DFT results

formula	theory	result
cubic LiBr(100) with a cubic TiN(100) overlayer	r²SCAN+rVV10	shortest film–substrate distance 2.16 Å; interfacial dipole shift -0.371 eV
cubic MgAl2O4(100) with a tetragonal PbTiO3(100) overlayer	r²SCAN+rVV10	shortest film–substrate distance 1.85 Å
cubic LaAlO3(110) with a monoclinic Nb6C5(11-1) overlayer	r²SCAN+rVV10	shortest film–substrate distance 2.11 Å; interfacial dipole shift 0.484 eV
cubic CeO2(110) with an orthorhombic ScGe2(010) overlayer	r²SCAN+rVV10	shortest film–substrate distance 1.98 Å; interfacial dipole shift -0.533 eV
Fm-3m Ag(111) on R-3m Bi2Te3(0001)	r²SCAN+rVV10	shortest film–substrate distance 2.76 Å; interfacial dipole shift 0.221 eV
P63/mmc Ti(0001) on Pnma ScAlO3(110)	r²SCAN+rVV10	shortest film–substrate distance 1.92 Å; interfacial dipole shift 0.619 eV
trirutile-type Bi2MgO6(100) with a hexagonal Hf(10-10) overlayer	r²SCAN+rVV10	shortest film–substrate distance 1.92 Å; interfacial dipole shift -2.59 eV
Pnma Ni2Si(001) on F-43m AlSb(110)	r²SCAN+rVV10	shortest film–substrate distance 2.39 Å; interfacial dipole shift 0.138 eV
trigonal CaCd2As2(0001) with a hexagonal TiB2(0001) overlayer	r²SCAN+rVV10	shortest film–substrate distance 2.64 Å; interfacial dipole shift 1.27 eV
hexagonal WSe2(0001) with a B2 ThTe(111) overlayer	r²SCAN+rVV10	shortest film–substrate distance 3.02 Å; interfacial dipole shift -1.40 eV
cubic LaN(100) with a rhombohedral Bi(0001) overlayer	r²SCAN+rVV10	shortest film–substrate distance 2.60 Å; interfacial dipole shift 1.38 eV
tetragonal Sr2ZnN2(001) with an orthorhombic Ni3B(010) overlayer	r²SCAN+rVV10	shortest film–substrate distance 1.76 Å; interfacial dipole shift 3.18 eV
cubic ZnSe(110) with an inverse perovskite Ti3AlN(110) overlayer	r²SCAN+rVV10	shortest film–substrate distance 2.44 Å; interfacial dipole shift -1.14 eV
P63/mmc Hf2S(10-10) on R-3m KHoS2(0001)	r²SCAN+rVV10	shortest film–substrate distance 3.17 Å; interfacial dipole shift 2.09 eV
trigonal La2O2S(0001) with a body-centered cubic Ta(111) overlayer	r²SCAN+rVV10	shortest film–substrate distance 2.02 Å; interfacial dipole shift 1.61 eV
Fm-3m Au(111) on F-43m AlSb(111)A, fit 2	r²SCAN+rVV10	shortest film–substrate distance 2.55 Å; interfacial dipole shift 1.24 eV
ilmenite-type CaSnO3(0001) with a hexagonal LaCu2(0001) overlayer	r²SCAN+rVV10	shortest film–substrate distance 2.40 Å; interfacial dipole shift 2.94 eV
cubic Ca3BiN(110) with a body-centered cubic Li(110) overlayer	r²SCAN+rVV10	shortest film–substrate distance 1.99 Å; interfacial dipole shift 1.82 eV
tetragonal FeGa3(001) with a tetragonal Mo2N(001) overlayer	r²SCAN+rVV10	shortest film–substrate distance 2.04 Å; interfacial dipole shift -0.271 eV
tetragonal BaSe3(001) with a cubic Nb3Ge(100) overlayer	r²SCAN+rVV10	shortest film–substrate distance 2.57 Å; interfacial dipole shift -2.30 eV
orthorhombic Si2CN4(100) with a cubic RuAl(110) overlayer	r²SCAN+rVV10	shortest film–substrate distance 1.96 Å; interfacial dipole shift -0.652 eV
TiO2(101) (I4_1/amd) with a 3C-Ag(111) overlayer	r²SCAN+rVV10	shortest film–substrate distance 2.29 Å; interfacial dipole shift -0.530 eV
trigonal CaZn2P2(0001) with a face-centered cubic Pt(110) overlayer	r²SCAN+rVV10	shortest film–substrate distance 2.37 Å; interfacial dipole shift 1.05 eV
cubic GaP(100) with a cubic YSe(100) overlayer	r²SCAN+rVV10	shortest film–substrate distance 2.68 Å; interfacial dipole shift -1.42 eV
orthorhombic Si2N2O(100) with a trigonal Pr2O3(01-11) overlayer	r²SCAN+rVV10	shortest film–substrate distance 1.60 Å
tetragonal CdAs2(100) with a cubic ScAs(100) overlayer	r²SCAN+rVV10	shortest film–substrate distance 2.60 Å; interfacial dipole shift 0.00724 eV
P-3m1 PdTe2(0001) on P-31m CaSb2O6(10-11)	r²SCAN+rVV10	shortest film–substrate distance 2.17 Å; interfacial dipole shift -0.430 eV
orthorhombic Ca3GeO(121) with a face-centered cubic Al(110) overlayer	r²SCAN+rVV10	shortest film–substrate distance 2.71 Å; interfacial dipole shift 1.84 eV
cubic Si(100) with a cubic SrS(100) overlayer	r²SCAN+rVV10	shortest film–substrate distance 2.28 Å; interfacial dipole shift -2.15 eV
rhombohedral KPrTe2(10-14) with a cubic RuAl(100) overlayer	r²SCAN+rVV10	shortest film–substrate distance 2.63 Å; interfacial dipole shift 1.22 eV
rhombohedral Al2O3(11-23) with a cubic La(100) overlayer	r²SCAN+rVV10	shortest film–substrate distance 2.40 Å; interfacial dipole shift 0.140 eV
B1 KF(100) with a rhombohedral As(0001) overlayer	r²SCAN+rVV10	shortest film–substrate distance 3.48 Å; interfacial dipole shift 0.522 eV